Computed values

Within BEEF-vdW, the (100) surface plane of CoPdSi [P4/nmm] (10.5 Å film) is found to have a work function of 4.9 eV.
Within PBEsol, La_Y in YMn2PN [Cmcm] (1 in 6) (remark: doubtful) is found to have a substitution energy of 0.7 eV.
Within HSE12s, a 2D sheet of cobaltic chloride (CoCl3) [R-3] (2 layers) is found to have an electron affinity of 4.7 eV.
Within GAM, Zr2Nb2Ta4SiGe3 [I4mm] is found to have an energy of formation of -0.5 eV/atom.
Within r2SCAN, Ba3VO6 [Cmc21] is found to have a calculated widest gap near the Fermi level of 1.980 eV and a calculated gap between filled and empty levels of 0.079 eV.
V_Te⁰ (3-fold site) in Ca2NiTe4O10Cl2 [P-1] (38-atom cell, from the pure elements) was studied in HSE06 (remark: doubtful: it includes the strain energy of another functional's geometry), where its defect formation energy equals 7.7 eV.
Within r2SCAN, the (10-10) surface plane of rhombohedral polonium (8.2 Å film) is found to have an ionization energy of 4.6 eV.
Within HSE06, a (10-10)-cut slab of LiYCu2P2 (about 14 Å thick) is found to have a density of states within about 0.2 eV of the Fermi level of 0.046 states/eV per atom.
A (110)-cut slab of Ir2CoZn (about 8 Å thick) was studied in N12, where its net moment equals 0.4 μB/atom.
The (110) surface plane of ZnSnBi2 [I-42d] (4.6 Å film) was studied in HSE06 (remark: doubtful: it includes the strain energy of another functional's geometry), where its surface energy equals 0.3 J/m2.
The (10-10) surface of Fe2Co3Ge [P-3m1] (6.9 Å film) was studied in PET-OMat-S (machine-learned potential), where its surface energy equals 2.1 J/m2.
Within PBEsol, the (110) surface plane of Mn2FeAl3 [P4/mmm] (4.0 Å film) is found to have a mean distance to the nearest neighbour of 2.519 Å, a distance between the film's outermost nuclei of 2.880 Å and a shortest distance between two atoms of 2.502 Å.
Within HSE12, the (110) surface of Ti4MoCo3 [P4/mmm] (6.4 Å film) is found to have a density of states within about 0.2 eV of the Fermi level of 0.437 states/eV per atom.
Within PBEsol, LaScPt2Ge2 [C2/m] is found to have a volume of 19 Å³/atom.
A neutral O interstitial in PbC4O4 [I41/amd] (36-atom cell, from the pure elements) was studied in LDA (remark: doubtful: it includes the strain energy of another functional's geometry), where its defect formation energy equals 2.3 eV.
Ca3Al2O6 [I4/mmm] was studied in PBEsol, where its mean electron mass equals 0.56 m_e.
Within PBEsol, TaPtCuZn [F-43m] is found to have a density of states within about 0.2 eV of the Fermi level of 0.332 states/eV per atom, a mean Fermi velocity of 2.931 10⁵ m/s, a shear modulus (Hill average) of 26.92 GPa, a Young's modulus (Hill average) of 77.43 GPa, an elastic constant C11 of 208.9 GPa and an elastic constant C12 of 208.1 GPa.
Pb_In in Fr2AgInCl6 [Fm-3m] (1 in 4) was studied in HSE06, where its calculated widest gap near the Fermi level equals 2.527 eV, its net spin moment of the cell equals 1 μB and its largest spin moment on one atom equals 0.114 μB.
The (010) surface plane of Mg3WO6 [P21/c] (10.6 Å film) was studied in HSE06, where its electron affinity equals 2.4 eV.
The (100) surface plane of CsCdAs [P4/nmm] (11.5 Å film) was studied in HSE06, where its calculated smallest direct gap equals 0.834 eV.
Within rev-vdW-DF2, Sc2S2Se [Immm] (remark: doubtful: it includes the strain energy of another functional's geometry) is found to have an energy of formation of -2.0 eV/atom.
Within sX-LDA, a 2D sheet of Al2Si2P3Br3 [P31m] (2 layers) (remark: doubtful) is found to have an electron affinity of 3.9 eV.
Within r2SCAN+D3(BJ), S substituting for I (site 3 of 6) in MgI2 [P3m1] (1 in 24) is found to have a substitution energy of 1.8 eV.
Ga_Si in TiSi2C3 [Imm2] (1 in 10) was studied in MS0 (remark: doubtful: the cell isn't fully relaxed), where its calculated widest gap near the Fermi level equals 1.330 eV and its calculated gap between filled and empty levels equals 0.000 eV.
Within WC, the (101) surface plane of Cs2TeCl4Br2 [I4/mmm] (12.2 Å film) is found to have a calculated smallest direct gap of 2.617 eV.
A neutral W vacancy (site 2 of 2) in Ta4W3Mo [Pmmm] (32-atom cell) was studied in PBEsol (remark: doubtful: the average over energy may be far from the value at the Fermi level itself, and can even change the other way), where its density of states within about 0.4 eV of the Fermi level equals 0.821 states/eV per atom.
Within rev-vdW-DF2, Sc_Hf in HfPd2Ag [P4/mmm] (1 in 8) (remark: doubtful: it includes the strain energy of another functional's geometry) is found to have a substitution energy of -0.4 eV.
Mn3Co4Al [I4/mmm] was studied in PBEsol+DMFT, where its largest lasting moment of a d shell in the paramagnet equals 3.285 μB and its largest instantaneous moment of a d shell equals 3.498 μB.
FeNi4 [R-3m] was studied in PBEsol, where its density of states within about 0.4 eV of the Fermi level equals 1.315 states/eV per atom, its spin polarisation near the Fermi level equals -50.12 % and its largest spin moment on one atom equals 2.420 μB.
Vanadium substituting for Nb in Ti2NbZn [P4/mmm] (1 in 8) was studied in r2SCAN+SOC, where its density of states within about 0.4 eV of the Fermi level equals 0.978 states/eV per atom.
BaNiCu2 [R3m] was studied in SevenNet-0 (machine-learned potential), where its volume equals 21 Å³/atom.
Within HSE12+SOC, a (110)-cut slab of Sr4ZnIn (about 8 Å thick) is found to have a calculated band gap of 0.0 eV.